Calculations on SrCa2(OH)F5 (#166) with DFT (r2SCAN) yield a mass density of 3.41 g cm⁻³, a decomposition energy (negative if stable) of 22 meV per atom and an atomization energy per atom of 5.20 eV atom⁻¹.
Calculations on a neutral O vacancy in Ca2PbSnSi2O10 (P-1) with DFT (r2SCAN) yield a total magnetic moment difference (cell with one vacancy minus perfect cell) of 0.00 μ_B.
With a learned potential (on structures that it relaxed and DFT didn't), we obtain for MgZn2Cl6 (#59) (ion: Mg, by: vacancy, directions: 1) an activation energy for magnesium migration by the vacancy mechanism along the most favourable path, from a machine-learned interatomic potential of 0.30 eV.
With r2SCAN+rVV10, we obtain for AuVO4 (P21/m) a magnetic moment of 0.0 μ_B/atom.